DFT results

Sc2C3N6 in R-3c, B substituting for C, 1 in 12 by HSE => substitution energy 1.04 eV
Al3 Ti1 in I4/mmm, magnesium incorporated on the titanium sublattice (site 1 of 2), with 12.5% magnesium by GGA-PBEsol => density of states within about 0.4 eV of the Fermi level 0.392 states/eV per atom